{"formula": "orthorhombic NaMnPaSe4", "sg": "Imma", "xc": "r²SCAN+rVV10 shifted to the HSE06 gap", "zero-frequency electronic refractive index": 2.61, "electronic dielectric constant": 6.83, "refractive index at 589 nm": 3.25, "long-wavelength Δn": 0.227, "Δn at 589 nm": 0.217, "optical absorption edge at 1 μm⁻¹ (direct transitions only) [eV]": 2.05}
{"formula": "triclinic KCoCrF6", "sg": "P-1", "xc": "r²SCAN+U shifted to the HSE06 gap", "zero-frequency electronic refractive index": 1.47, "electronic dielectric constant": 2.16, "refractive index at 589 nm": 1.48, "long-wavelength Δn": 0.024, "Δn at 589 nm": 0.025, "Abbe value": 51}
{"formula": "monoclinic Cd2Zn2Te3Se", "sg": "C2", "xc": "r²SCAN+rVV10 shifted to the HSE06 gap", "zero-frequency electronic refractive index": 2.67, "electronic dielectric constant": 7.13, "refractive index at 589 nm": 2.99, "long-wavelength Δn": 0.027, "Δn at 589 nm": 0.025, "optical absorption edge at 1 μm⁻¹ (direct transitions only) [eV]": 1.85}
{"formula": "rhombohedral Al6Ge5", "sg": "R-3c", "xc": "r²SCAN shifted to the HSE06 gap", "zero-frequency electronic refractive index": 5.05, "electronic dielectric constant": 25.5, "refractive index at 589 nm": 6.61, "long-wavelength Δn": 0.331, "Δn at 589 nm": 0.225, "optical absorption edge at 1 μm⁻¹ (direct transitions only) [eV]": 1.30}
{"formula": "monoclinic CsTaPS6", "sg": "P21/c", "xc": "r²SCAN+rVV10 shifted to the HSE06 gap", "zero-frequency electronic refractive index": 2.38, "electronic dielectric constant": 5.65, "refractive index at 589 nm": 2.58, "long-wavelength Δn": 0.178, "Δn at 589 nm": 0.276, "optical absorption edge at 1 μm⁻¹ (direct transitions only) [eV]": 2.64}
{"formula": "orthorhombic BaSrMgSbAs", "sg": "Cmc21", "xc": "r²SCAN+rVV10 shifted to the HSE06 gap", "zero-frequency electronic refractive index": 2.95, "electronic dielectric constant": 8.69, "refractive index at 589 nm": 3.60, "long-wavelength Δn": 0.047, "Δn at 589 nm": 0.460, "optical absorption edge at 1 μm⁻¹ (direct transitions only) [eV]": 1.39}
{"formula": "monoclinic Fe2(TeO3)Cl2", "sg": "P21/m", "xc": "r²SCAN+U+rVV10 shifted to the HSE06 gap", "zero-frequency electronic refractive index": 2.02, "electronic dielectric constant": 4.08, "refractive index at 589 nm": 2.08, "long-wavelength Δn": 0.140, "Δn at 589 nm": 0.163, "Abbe value": 22}
{"formula": "triclinic C16H8Cl2N2O2S2", "sg": "P-1", "xc": "r²SCAN+rVV10 shifted to the HSE06 gap", "zero-frequency electronic refractive index": 2.15, "electronic dielectric constant": 4.63, "refractive index at 589 nm": 1.99, "long-wavelength Δn": 1.075, "Δn at 589 nm": 1.067, "optical absorption edge at 1 μm⁻¹ (direct transitions only) [eV]": 1.77}
{"formula": "monoclinic YCuTeS", "sg": "P21/c", "xc": "r²SCAN shifted to the HSE06 gap", "zero-frequency electronic refractive index": 3.25, "electronic dielectric constant": 10.6, "refractive index at 589 nm": 3.82, "long-wavelength Δn": 0.214, "Δn at 589 nm": 0.387, "optical absorption edge at 1 μm⁻¹ (direct transitions only) [eV]": 1.14}
{"formula": "cubic Rb2LiSbF6", "sg": "Fm-3m", "xc": "r²SCAN shifted to the HSE06 gap + SOC", "zero-frequency electronic refractive index": 1.62, "electronic dielectric constant": 2.63, "refractive index at 589 nm": 1.65, "Abbe value": 33, "optical absorption edge at 1 μm⁻¹ (direct transitions only) [eV]": 5.61, "theoretical absorption onset relative to the band gap [eV]": 0.54}
{"formula": "monoclinic SrBiCuSe3", "sg": "P21/m", "xc": "r²SCAN shifted to the HSE06 gap + SOC", "zero-frequency electronic refractive index": 3.10, "electronic dielectric constant": 9.59, "refractive index at 589 nm": 3.66, "long-wavelength Δn": 0.193, "Δn at 589 nm": 0.264, "optical absorption edge at 1 μm⁻¹ (direct transitions only) [eV]": 1.32}
{"formula": "orthorhombic PrZr2F11", "sg": "Ibam", "xc": "r²SCAN shifted to the HSE06 gap", "zero-frequency electronic refractive index": 1.50, "electronic dielectric constant": 2.24, "refractive index at 589 nm": 1.51, "long-wavelength Δn": 0.014, "Δn at 589 nm": 0.015, "Abbe value": 79}
{"formula": "Eu2Mg3H10", "sg": "C2/m", "xc": "r²SCAN shifted to the HSE06 gap", "zero-frequency electronic refractive index": 2.11, "electronic dielectric constant": 4.44, "refractive index at 589 nm": 2.30, "long-wavelength Δn": 0.023, "Δn at 589 nm": 0.036, "optical absorption edge at 1 μm⁻¹ (direct transitions only) [eV]": 2.36}
{"formula": "monoclinic Sr2LaNpO6", "sg": "P21/c", "xc": "r²SCAN shifted to the HSE06 gap", "zero-frequency electronic refractive index": 1.93, "electronic dielectric constant": 3.73, "refractive index at 589 nm": 1.97, "long-wavelength Δn": 0.025, "Δn at 589 nm": 0.025, "Abbe value": 39}
{"formula": "stannite-type CZGS", "xc": "r²SCAN shifted to the HSE06 gap", "zero-frequency electronic refractive index": 2.67, "electronic dielectric constant": 7.14, "refractive index at 589 nm": 2.99, "long-wavelength Δn": 0.129, "Δn at 589 nm": 0.339, "optical absorption edge at 1 μm⁻¹ (direct transitions only) [eV]": 1.68, "measured": "Cu2ZnGeS4 (phase not stated): refractive index = 2.65 (at 886 nm, at photon energy 1.4 eV), electronic permittivity = 6.3 (Sellmeier extrapolation to infinite wavelength, spectroscopic ellipsometry)"}
{"formula": "NaAuNpSe3", "sg": "Cmcm", "xc": "r²SCAN+rVV10 shifted to the HSE06 gap", "zero-frequency electronic refractive index": 2.85, "electronic dielectric constant": 8.13, "refractive index at 589 nm": 3.08, "long-wavelength Δn": 0.325, "Δn at 589 nm": 0.415, "optical absorption edge at 1 μm⁻¹ (direct transitions only) [eV]": 1.69}